Calculated properties

Formula  Symmetry  Functional  Result
Co₅InY₁₂  Immm, orthorhombic  DFT (r2SCAN)  net magnetization 0.00 μ_B/atom
Y5In2O  Pnma  DFT (r2SCAN)  formation energy per atom -1.09 eV atom⁻¹